DFT results

Compound	Case	Theory	Remark	Result
interstitial H near the interface of HfO2/SiO2 on Si(110)	0.1 Å into the Si from interface 1, the upper (110) face of Si against SiO2, bonded to 1 O at charge +1, bonded to 1 Si at charge -1, Fermi level at the VBM of Si, against H2 molecules	r²SCAN	one site in one model; not checked against measurements	formation energy, charge state -1 1.75 eV
dmap adsorbed on Al/Ni-terminated NiAl(110) precovered with 2.4 dmap per nm²	1.64 nm² cell, dmap: 1-dimethylamino-2-propoxide	RPBE//rev-vdW-DF2	the same calculation in rev-vdW-DF2 missed its lab check on clean surfaces; the layer rearranges into a higher form than its reference, and a lower one may exist; the layer has a lower arrangement that the search missed	formation energy with CH4(g), H2O(g), NH3(g) and H2(g) as reference species 6.35 eV
interstitial H in the HfO2/Si(001) interface region	0.1 Å into the amorphous HfO2 from interface 2, the lower (001) face of Si against HfO2, bonded to 1 O at charge +1, bonded to 1 H at charge -1, Fermi level at the VBM of Si, against H2 molecules	r²SCAN	one site in one model; the defect moves or rebonds away from this site; its depth differs with its charge; not checked against measurements	formation energy, charge state -1 0.97 eV
interstitial O near the orthorhombic Hf0.5Zr0.5O2(100)/amorphous Al2O3 interface	4.7 Å into the orthorhombic Hf0.5Zr0.5O2 from interface 2, bonded to 1 Hf + 2 Zr at charge 0, bonded to 2 Hf + 2 Zr at charge -2, Fermi level at the VBM of orthorhombic Hf0.5Zr0.5O2, against O2 molecules	HISS	one site in one model; the defect moves or rebonds away from this site; not checked against measurements	formation energy, charge state 0 1.63 eV
CH3CH(CH2)NCHCNC(CH3)CH3 adsorbate on the Co/Si-terminated CoSi2(110) facet	-	optB88-vdW//rev-vdW-DF2	the same calculation in rev-vdW-DF2 missed its lab check	formation energy relative to CH4(g), NH3(g) and H2(g) 6.65 eV
c-CCCCCHCH on Ti5Si3(0001) with mixed Si/Ti termination	-	RPBE//rev-vdW-DF2	the same calculation in rev-vdW-DF2 missed its lab check; the program warned about an electronic state	formation energy ΔE_f with respect to gaseous CH4 and H2 9.08 eV
interstitial F in amorphous In-Ga oxide (In:Ga = 2:1)	at a site where it rests at charge -1 as a fluoride ion, with F bonded to Ga at 1.98 Å, In at 2.26 Å, Fermi level at the conduction band minimum, against ½F2	HSE	a learned potential made the glass; not checked against measurements; one site in one model	formation energy of the defect in the -1 charge state -2.89 eV
O vacancy occupied by a single H atom in amorphous In-Hf-Zn-O (In:Hf:Zn = 3:1:2)	mean over sites, Fermi level at the conduction band minimum, against ½O2 and ½H2	HSE06 (relaxed in HSE06)	a learned potential made the glass; not checked against measurements; some of its traps are shallow in r2SCAN, and may ionise in a larger cell; at some sites another trap is over 1 eV lower	formation energy of the defect in the -1 charge state 4.32 eV
SiH3SiH2_ad on the Si termination of tetragonal WSi2(112) already bearing O adatoms at an areal density of 12.9 nm⁻²	surface cell area 1.24 nm²	rev-vdW-DF2	this method missed its lab check on clean surfaces; the surface itself rearranges; may include a further rebuilding of the surface	formation energy ΔE_f with respect to gaseous SiH4 and H2 -0.27 eV; shift in adsorption energy vs. the clean surface (positive if weaker) 0.69 eV
CH3O on PF3-precovered Rh(111) (3.0 PF3/nm²)	surface cell area 1.01 nm²	RPBE//rev-vdW-DF2	the same calculation in rev-vdW-DF2 missed its lab check on clean surfaces	formation energy relative to CH4(g), H2O(g) and H2(g) 1.72 eV; shift in adsorption energy vs. the clean surface (positive if weaker) 0.04 eV
Si monovacancy near the interface between Si2N2O and Si(001)	in Si, d = 5.0 Å from interface 2, site CN = 4 (Si), E_F − E_V(Si) = 0, referenced to Si	HISS	one site in one model; a nearby site is lower; a lower state of another sort isn't counted; not checked against measurements	formation energy, charge state -1 4.95 eV
Ti(N(CH3)2)2Cl adsorbed on Al-terminated Al3Ti(110) precovered with 8.6 C per nm²	surface cell area 1.4 nm²	RPBE//rev-vdW-DF2	the same calculation in rev-vdW-DF2 missed its lab check on clean surfaces; the surface itself rearranges; the layer rearranges into a higher form than its reference, and a lower one may exist; an adsorbed state may be short-lived; the layer has a lower arrangement that the search missed; may include a further rebuilding of the surface	formation energy E_f with respect to solid titanium and gaseous CH4, NH3, HCl and H2 0.57 eV; shift in adsorption energy vs. the clean surface (positive if weaker) -1.29 eV